First-principles data

PBE+D3 run on antifluorite Na2S(111) surface, 7.5 Å thick finished: ionization energy = 3.7 eV
DFT-PBE run on Cs2NiF6 (cesium nickel fluoride) (Fm-3m, cubic), (110) slab, 9.4 Å thick finished: ionization energy = 7.2 eV
DFT-PBEsol run on MgS2Se2Zn3(11-20) surface (P3m1, trigonal), 5.9 Å thick finished: ionization energy = 6.0 eV
HSE06@PBE run on As2Ga4InP3(010) surface (Cm, monoclinic), 5.9 Å thick finished: ionization energy = 5.6 eV